According to HSE03, CsKUBr6 (F-43m) (+0.5% biaxial strain in the (111) plane) has a net magnetization of 0.22 μB/atom.

At the optPBE-vdW level, the strontium silver iridium fluoride SrAg2IrF8 (P2/m) (in the BaAg2IrF8 lattice) shows a net magnetization of 0.08 μB/atom.

According to r2SCAN meta-GGA, the molybdenum manganese sulfide MoMn3S4 (P-43m) (remark: doubtful) has a net magnetization of 1.38 μB/atom.

At the vdW-DF-C09 level, the Fe-Ni compound Fe7Ni (Cmmm) shows a net magnetization of 1.98 μB/atom.

According to DFT (PBEsol), the Co-Ni-Pd compound Co4NiPd3 (R-3m) has a net magnetization of 1.11 μB/atom.

According to r2SCAN meta-GGA, Gd2BiO2 (I4/mmm) (+2% biaxial strain in the (001) plane, other dimensions held) has a net magnetization of 2.80 μB/atom.

According to r2SCAN meta-GGA, Pt3Fe4 (R3) has a net magnetization of 1.87 μB/atom.

According to v2-sregTM, the Ru-Fe-Ir compound RuFeIr6 (P4/mmm) has a net magnetization of 0.00 μB/atom.